DFT results

Task: estimate the PET-OMat-S (machine-learned potential) result for ordered Ba₂Si₀.₅Ge₀.₅O₄ (Pmn2₁) (at a pressure of 16 GPa).
Answer: cell volume per atom 15 Å3/atom

Task: estimate the PBEsol result for Cd1 Pb2 S3 (Immm) (remark: without LO-TO splitting).
Answer: top zone-centre optical mode 234 cm^-1

Q: What does r²SCAN+D3(BJ) give for Cd1 O4 Sn3 (Amm2) ((001)-plane biaxial strain: -1%)?
A: The maximum first-shell Cd–neighbour separation r_max is 2.264 Å and the strain perpendicular to the (001) plane is 0.443 %.

Q: What does r²SCAN+SOC give for ordered Al₀.₅Ga₀.₅ (Cm)?
A: The D(E) averaged from about 0.4 eV below to about 0.4 eV above EF is 0.191 states/eV per atom.